Simulation summary

## CCH2CHC adsorbed on Rh(211)
rev-vdW-DF2 results
shortest bond from adsorbate C to surface Rh: 1.92 Å
longest C-C bond length within the adsorbate: 1.51 Å
longest C-H bond length within the adsorbate: 1.11 Å